DFT results

AM05 run on Ga2In3N5 in I-4m2, #119, P at the N position (next to 4 Ga), 1-in-25 replacement (remark: doubtful: it includes the strain energy of another functional's geometry) finished: substitution energy = 1.31 eV
SevenNet-l3i5 (machine-learned potential) run on As2MgNi4(001) surface in P42/mnm, #136, film thickness 3.7 Å finished: surface energy = 1.28 J/m²
OFR2 run on skutterudite Ge12Pt4Th, Au at the Pt position, 1-in-8 replacement (remark: doubtful: it includes the strain energy of another functional's geometry) finished: substitution energy = 1.03 eV
DFT-PBEsol run on Ag (remark: doubtful) finished: density of states within about 0.4 eV of the Fermi level = 0.280 states/eV per atom
EAM (force field) run on Fe2Pd7(010) surface in Fmmm, #69, film thickness 11.3 Å finished: surface energy = 1.63 J/m²
DFT-PBEsol run on Bi3Ca4O14Sb in C2/m, #12 (remark: doubtful) finished: hole mass (harmonic mean over directions) = 2.324 m_e
DFT-PBEsol run on Al2Ni3Pt3 in Fmmm, #69 finished: bulk modulus = 225 GPa
DFT-r2SCAN run on Fe8Mn3Si5 in Pm-3m, #221 finished: calculated band gap = 0.00 eV